Computed values

Zr2TiSi3O12 in P2, #3
functional: GGA-PBEsol
remark: doubtful: it includes the strain energy of another functional's geometry
mixing enthalpy with respect to P2 TiSiO4 and P2 ZrSiO4: -16.52 meV per atom

Bi2Sb2S3Te3 in Cm, #8
functional: rev-vdW-DF2
mean atomic volume: 29 Å^3/atom

TaSi2, (001)-oriented film, approximately 8 Å thick, with Al on the outermost Si sites
functional: GGA-PBEsol
workfunction: 3.2 eV

Hf2RuNi in Fm-3m, #225, (110)-oriented surface, 9.1 Å slab
functional: GGA-PBE
average DOS within approximately ±0.2 eV of the Fermi level: 0.737 states/eV per atom

InMo7 in Im-3m
functional: GGA-PBE
density ρ: 10.00 g/cm^3
avg. NN distance r_NN: 2.768 Å
lattice parameter a: 6.392 Å
mean interatomic distance between molybdenum and its 8 nearest neighbouring atoms: 2.768 Å
mean interatomic distance between indium and its 8 nearest neighbouring atoms: 2.768 Å

Ta2BP in R-3m, (11-20) surface, 5.0 Å film
functional: r2SCAN+rVV10
surface energy σ: 2.8 J/m2

MnFe in Pm-3m, #221, (110)-oriented surface, 3.9 Å slab
functional: DFT-LDA
remark: doubtful
net spin moment: 0.7 μ_B/atom

Sr3As4 in Fdd2, #43, (010)-oriented surface, 13.3 Å slab
functional: HSE06@PBE
electron affinity (EA): 2.5 eV

V2NbTa2C5 in Immm, #71
functional: PET-OMat-S (machine-learned potential)
shear modulus (VRH average): 179.2 GPa
Young's modulus E in the Hill approximation: 446.3 GPa

HfNiSi2 in Pmn2_1, #31, (100)-oriented surface, 3.8 Å slab
functional: WC
calculated energy gap: 0.0 eV

3R-LaCuO2, neutral La-on-Cu antisite, 32 atoms per supercell
functional: r2SCAN meta-GGA
remark: doubtful
total spin magnetic moment of the cell: 0.222 μB
largest local magnetic moment (spin contribution): 0.014 μB

Li2VMoO4 in C2/m, #12, (010)-oriented surface, 5.5 Å slab
functional: GGA-PBEsol
surface energy σ: 1.4 J/m2

In2Ga2Se3Te in R3m, #160, neutral Ga self-interstitial, relative to the pure elements, supercell of 32 atoms
functional: PBE+D3(BJ)
energy of formation: 1.1 eV

Ge2CO2 in I-4m2, neutral Ge vacancy, 25-atom cell
functional: PBE+D3(BJ)
mean outward NN displacement Δr around the defect: 0.127 Å
displacement d_max of the most displaced host atom: 0.442 Å

HfMoC2 in P-3m1, #164, Na dopant on a Hf site, on 1 of 9 sublattice sites
functional: GGA-PBE
lattice parameter a: 3.136 Å
length of lattice vector c: 5.589 Å
average of the 6 shortest interatomic distances from the doping site: 2.436 Å
volume change per atom: -0.414 %

Pb2CGe in R3m, #160
functional: GGA-PBE
average DOS within approximately ±0.4 eV of the Fermi level: 0.302 states/eV per atom

Si2CGe in I-42d, #122, (110)-oriented surface, 8.8 Å slab
functional: HSE03
E_vac − E_VBM: 4.9 eV

AlIn2Ga3As6 in P31m, #157
functional: GGA-PBEsol
lattice parameter a: 7.098 Å
length of lattice vector c: 6.760 Å
density ρ: 5.153 g/cm^3
avg. NN distance r_NN: 2.481 Å
shortest nearest-neighbor distance: 2.426 Å

NbC in F-43m, #216, (110)-oriented surface, 6.8 Å slab
functional: GGA-PBEsol
workfunction: 4.0 eV
measured: NbC (Fm-3m): work function 3.8 eV

GeSi5C5Sn in P3m1, #156
functional: r2SCAN+SOC
average DOS within approximately ±0.4 eV of the Fermi level: 0.112 states/eV per atom

Ga3Al3N5P in P3m1, #156, neutral Al self-interstitial, 36 atoms per supercell
functional: r2SCAN meta-GGA
displacement d_max of the most displaced host atom: 1.066 Å

wurtzite InN in P6_3mc, #186, (11-20)-oriented surface, 9.0 Å slab
functional: GGA-PBE
avg. NN distance r_NN: 2.135 Å
extent of the slab's atomic coordinates along the surface normal: 7.233 Å
shortest nearest-neighbor distance: 2.078 Å

Sc3InN4 in P2/c, #13, Ca dopant on a Sc site (site 3 of 3), 8.33% Ca substitution
functional: r2SCAN meta-GGA
lattice parameter a: 5.599 Å
b-axis lattice constant: 6.457 Å
length of lattice vector c: 5.622 Å
average of the 6 shortest interatomic distances from the doping site: 2.352 Å
volume change per atom: 1.553 %

BaSrTi2O6 in P4mm, #99, neutral vacancy on the Ti sublattice (site 1 of 2), relative to the pure elements, supercell of 30 atoms
functional: SevenNet-0+D3(BJ) (machine-learned potential)
energy of formation: 14.2 eV

Sn2Si4C5Ge in Cm, #8, Sb dopant on a Si site (site 1 of 4), on 1 of 12 sublattice sites
functional: GGA-PBEsol
average DOS within approximately ±0.4 eV of the Fermi level: 0.127 states/eV per atom

IrAl3 in C2/m, #12, (010)-oriented surface, 5.8 Å slab
functional: SevenNet-l3i5 (machine-learned potential)
surface energy σ: 1.4 J/m2

InGaSSe in R3m, #160, freestanding sheet, 3-layer stack
functional: PBE+D3
remark: doubtful
electron affinity (EA): 3.9 eV

NaNbSeS in P-6m2, #187
functional: PET-MAD-S 1.6 (machine-learned potential)
enthalpy of formation: -1.3 eV/atom

Ir2PtAl4 in C2/m
functional: MACE-MPA-0 (machine-learned potential)
shear modulus (VRH average): 39.61 GPa
Young's modulus E in the Hill approximation: 104.0 GPa
highest Γ-point phonon frequency of the simulation cell: 355.3 1/cm

Co in Fm-3m, (111) surface, 10.0 Å film
functional: r2SCAN meta-GGA
remark: doubtful
workfunction: 5.2 eV
measured: Co (fcc, Fm-3m): work function 5 eV

BN in Fmm2, #42, freestanding sheet, 1-layer slab
functional: DFT-LDA
remark: doubtful: it includes the strain energy of another functional's geometry
enthalpy of formation: -1.5 eV/atom

NaSnP in P6_3mc, #186, (11-20)-oriented surface, 3.8 Å slab
functional: HSE06@PBE
calculated smallest direct gap: 1.282 eV